Simulation summary

Within r²SCAN+rVV10 on rescaled rev-vdW-DF2 geometries, chlorine ingress at the Co/Si-terminated (110) face of CoSi<sub>2</sub> (Cl areal density 1.2 nm⁻², from the energetically preferred site in the top 2.15 Å to that 2.15–4.3 Å below the surface) (remark: not checked against measurements; metastable, as a structure with a displaced host atom lies over 1 eV lower; a lower route may have been missed; the saddle leads to a state with a displaced host atom; not the effective barrier, as the route passes a lower minimum that would trap the atom) is found to have an energy of the saddle point relative to the starting site, without zero-point energy of -0.01 eV.

Within BEEF-vdW on rescaled rev-vdW-DF2 geometries, outward F diffusion at the Al-terminated (110) surface of γ-TiAl (indices of the four-atom cell, the most weakly bound atom of an adsorbed layer of 4.4 F atoms/nm² (3 per cell), with the others left on the surface, from its most stable site 2.15 to 5 Å deep to that up to 2.15 Å deep) (remark: not checked against measurements; not the effective barrier, as the route passes a lower minimum that would trap the atom) is found to have an energy of the saddle point relative to the starting site, without zero-point energy of 0.39 eV.

Within r²SCAN+rVV10 on rescaled rev-vdW-DF2 geometries, inward diffusion of O at the Al/Ni-terminated NiAl(110) surface (the most weakly bound atom of an adsorbed layer of 5.7 O atoms/nm² (4 per cell), with the others left on the surface, from its most stable site up to 2.15 Å deep to that 2.15 to 4.3 Å deep) (remark: not checked against measurements; not the effective barrier, as the route passes a lower minimum that would trap the atom) is found to have an energy of the saddle point relative to the starting site, without zero-point energy of 1.21 eV.

F out-diffusion at Si-terminated NiSi<sub>2</sub>(111) (9.8 fluorine adatoms per square nanometer (5 per cell), all left on the surface but the most weakly bound, which reaches its best buried site no deeper than 2.58 Å from its best site 2.58 to 5.16 Å down) was studied in RPBE on rescaled rev-vdW-DF2 geometries (remark: not checked against measurements; a whole plane shifted sideways, so it may depend on the slab's size; not the effective barrier, as the route passes a lower minimum that would trap the atom), where its energy of the saddle point relative to the starting site, without zero-point energy equals 0.47 eV.

Within r²SCAN+rVV10 on rescaled rev-vdW-DF2 geometries, inward diffusion of P at the Si-terminated TaSi2(10-12) surface (1.0 P atoms/nm², from its most stable site up to 2.15 Å deep to that 2.15 to 4.3 Å deep) (remark: not checked against measurements; a host atom moved far off its site; metastable, as a structure with a displaced host atom lies over 1 eV lower; a lower route may have been missed; the saddle leads to a state with a displaced host atom; not the effective barrier, as the route passes a lower minimum that would trap the atom) is found to have an energy of the saddle point relative to the starting site, without zero-point energy of 1.33 eV.

inward diffusion of H at the Ir(111) surface (the most weakly bound atom of an adsorbed layer of 10.3 H atoms/nm² (6 per cell), with the others left on the surface, from its most stable site up to 2.15 Å deep to that 2.15 to 4.3 Å deep) was studied in BEEF-vdW on rescaled rev-vdW-DF2 geometries (remark: not checked against measurements; metastable, as a structure with another adatom moved lies lower; not the effective barrier, as the route passes a lower minimum that would trap the atom), where its energy of the saddle point relative to the starting site, without zero-point energy equals 0.27 eV.

Within RPBE on rescaled rev-vdW-DF2 geometries, outward N diffusion at the mixed Si/Ti-terminated (131) surface of C54-TiSi<sub>2</sub> (axes a < b < c, the most weakly bound atom of an adsorbed layer of 9.5 N atoms/nm² (7 per cell), with the others left on the surface, from its most stable site 2.15 to 4.3 Å deep to that up to 2.15 Å deep) (remark: not checked against measurements; the layer reconstructs the surface, and other reconstructions may be lower; not the effective barrier, as the route passes a lower minimum that would trap the atom) is found to have an energy of the saddle point relative to the starting site, without zero-point energy of 0.04 eV.

outward diffusion of H at the TiN(100) surface (least strongly bound atom of the H adlayer (9.8 nm⁻², 7 per cell), from its lowest-energy site within 2.15 Å below the surface to its lowest-energy adsorption site, other adatoms remaining on the surface) was studied in BEEF-vdW on rescaled rev-vdW-DF2 geometries (remark: not checked against measurements; metastable, as a structure with two adatoms bonded lies lower; the saddle leads to a state with another adatom moved; not the effective barrier, as the route passes a lower minimum that would trap the atom), where its energy of the saddle point relative to the starting site, without zero-point energy equals 0.91 eV.

N diffusion into the Sc-terminated ScSi(010) surface (axes c < a < b, the most weakly bound atom of an adsorbed layer of 5.2 N atoms/nm² (3 per cell), with the others left on the surface, from its most stable site up to 2.15 Å deep to that 2.15 to 4.3 Å deep) was studied in rev-vdW-DF2 (remark: not checked against measurements; not the effective barrier, as the route passes a lower minimum that would trap the atom), where its energy of the saddle point relative to the starting site, without zero-point energy equals 0.60 eV.